First-principles data

Sc2Ni2In (space group #127), r2SCAN structure by r2SCAN + spin-orbit coupling + Boltzmann transport with a constant mean free path (remark: not checked against measurements) => orbital contribution to the transverse MR ratio (3-axis avg., B·λ = 100 T·nm) 3.0 %, orbital contribution to the transverse MR ratio (3-axis avg., B·λ = 1000 T·nm) 48 %, orbital LMR at B × MFP = 100 T nm (mean of three axes) 0.64 %, orbital LMR at B × MFP = 1000 T nm (mean of three axes) 7.7 %
3C-silicon carbide (space group #216), interstitial Ar by DD-RSH-CAM (remark: the carriers may be the host's own; a lower state may be missing; this method missed its lab check) => most positive thermodynamically stable charge state 2 e, lowest stable charge state 0.00 e
Si(100)-(2×1):H with one H bonded to each Si of every dimer, band of the bend of SiH bonded to three Si (4 modes per cell) at the reacting site after the step Si-H* + Si(nPr)Cl3 → Si-Si(nPr)Cl2* + HCl, 1.2 nm² cell by GGA-PBEsol (remark: not checked against measurements; the product may have lower forms) => out-of-plane IR intensity per cell 0.2 km/mol
wet-chemical scission of the yttrium silicate model compound Y(OH)2(H2O)–OSi(OH)3 at its Y–O linkage by HF combined with H3O⁺ in aqueous medium, 3 further explicit waters, etchant at 1 mol/L, its parts already together, a path on which the metal first binds the new group by ωB97M-V/SMD//B3LYP-D4 (remark: this method missed its lab check; includes the metal's uptake of water; the metal may hold too few waters; forms with a further bridge, which can be much lower, were left out) => electronic energy change from the isolated reactants to the product complex -222.4 kJ/mol
HfRhGe (space group #189), r2SCAN structure by LAK => specific Sharvin conductance, (0001) plane 0.457 ×10¹⁵ S/m², specific Sharvin conductance, (10-10) plane 0.299 ×10¹⁵ S/m², specific Sharvin conductance, (11-20) plane 0.305 ×10¹⁵ S/m², specific Sharvin conductance, (10-11) plane 0.447 ×10¹⁵ S/m²
HF2⁻-induced Ge–Ge cleavage of Ge(GeH3)2F-GeH3 in water (cluster model for Ge), 3 further explicit waters, etchant at 1 mol/L, associative path by PBE0-D3(BJ)/SMD//B3LYP-D4 (remark: this method missed its lab check; the change with temperature is unreliable; ωB97M-V's barriers for Ge and SiGe are far above those from measured etch rates) => log10 k (Eyring, per bond, k in s⁻¹, 80 °C, 1 M etchant) -8.8
Si–C bond cleavage by aqueous F⁻ in the low-k organosilicate cluster model Si(OSiH3)(OH)2-CH3, 3 further explicit waters, etchant at 1 mol/L, associative path by DLPNO-CCSD(T)/CBS//B3LYP-D4 plus ωB97M-V/SMD solvation (remark: this method missed its lab check; the change with temperature is unreliable) => log10 k (Eyring, per bond, k in s⁻¹, 80 °C, 1 M etchant) -13.4
amorphous In-Ga-Zn oxide (In:Ga:Zn = 2:1:3), Ga atom (bonded to 5 O; 3.79 Å from the defect) at an O vacancy holding two H (charge 0; as two H on metals; the missing O was bonded to 1 In, 1 Ga and 2 Zn; nearest metals Ga at 1.9 Å, Zn at 2.1 Å, Zn at 2.1 Å, In at 2.4 Å and Zn at 3.3 Å) by r2SCAN meta-GGA (remark: such values missed their lab check; a learned potential made the glass) => ⁷¹Ga quadrupolar coupling constant C_Q 5.7 MHz, electric field gradient asymmetry parameter 0.34
bulk YF3 crystal (space group Pnma), etch reaction YF3(s) + HNMe2(g) → YF2(NMe2)(g) + HF(g) by ωB97M-V//r2SCAN+rVV10 (remark: only r2SCAN+rVV10 has a lab check's verdict) => overall reaction energy per atom removed 6.23 eV
an O vacancy in a stack of amorphous HfO2 between W(110) electrodes with 6.2 more O per nm², 5.6 Å from the electrode's outer plane at interface 2, in the amorphous HfO2, at a site bonded to 4 Hf, 8.8×10¹³ per cm² by LAK (remark: one site in one model; only metastable here; not checked against measurements) => E_form (EF = electrode Fermi level, μ referenced to molecular O2) 5.76 eV, scavenging energy for moving this site's O to an interstitial site inside the electrode (negative = favourable) 6.24 eV, relocation energy of oxygen from this site to the nearest interface (negative if favorable) 1.49 eV
M-phase (P21/c) ZrO2 (111) film with 5 layers of metal ions and vacuum on both sides, with 6 H2O taken up on each face per 49 Å² cell by one-shot HSE06 on r2SCAN+rVV10 orbitals and geometries (remark: the same calculation in r2SCAN+rVV10 missed its lab check) => surface energy (mean of both faces, relative to the crystal and free H2O at 0 K) -0.4 J/m², integral adsorption energy per H2O, starting from the uncovered film (negative for exothermic uptake) -0.866 eV
rhombohedral antimony(III) telluride (space group #166), substitutional Mg on the Sb site by r2SCAN+rVV10 with HSE06 band edges + a hydrogenic model with r2SCAN's band mass (remark: an unsure finite-size correction; spin-orbit coupling matters here, and is left out; this method missed its lab check) => (0/−) level relative to the valence band maximum 0.00 eV, (0/−) level's depth below the conduction band minimum 0.43 eV
aqueous half-reaction [Mn(OH)2(H2O)4]⁺ + e⁻ ⇌ [Mn(OH)2(H2O)3] + H2O by r2SCAN-D4/SMD//B3LYP-D4 with no outer waters and a literature proton hydration energy (remark: the same calculation in ωB97M-V/SMD missed its lab check; the method's mean absolute error on like measurements is 0.26 V) => standard electrode potential relative to the standard hydrogen electrode (SHE) -0.19 V
gas-phase ion-pair formation e⁻ + InMe2(CH2Ph) → InMe2⁺ + CH2Ph⁻ + e⁻ by ωB97M-V//ωB97X-D3(BJ) (remark: not checked against measurements) => 0 K thermochemical limit for the reaction 7.22 eV
monoclinic HfO2(001) on amorphous SiO2, Si atom (bonded to 4 O at 1.59 to 1.67 Å; 3.2 Å from the defect's centre; 1.2 Å into the amorphous SiO2 from the interface) at interstitial Hf (charge +4; 1.4 Å into the amorphous SiO2 from the interface) in a stack by PBEsol ΔSCF on HSE06 geometries (remark: atoms' shifts narrowly missed their lab check; one small model of the interface; includes a wider rearrangement of the stack; atoms move off their sites; the frozen core made Si's shifts 12% too large in test molecules) => core-level shift (CLS) of Si 2p from its mean binding energy inside the pristine (defect-free) amorphous SiO2 0.89 eV, Si 2p initial-state shift with respect to the average binding energy in the interior of the amorphous SiO2 without the defect 1.44 eV, Si 2p CLS, screening part (ref. mean line inside defect-free a-SiO2) -0.55 eV
a (100) superlattice of rutile TiO2 and HfO2, 3 and 1 cation planes in turn, stress-free, space group P2 by r2SCAN+rVV10 (remark: not checked against measurements) => Hf effective coordination number 6, maximum Hf displacement from the ideal position 0.00 Å, maximum O displacement from the ideal position 0.09 Å